Calculated properties

low-density a-InGaZnO4 (ρ = 5.24 g/cm³), O atom (bonded to 1 In, 1 Ga and 1 Zn at 1.86 to 2.11 Å), melt-quench model no. 8, without defects by r²SCAN with semicore states (remark: such values missed their lab check; a learned potential made the glass) → ¹⁷O quadrupolar coupling constant C_Q 3.18 MHz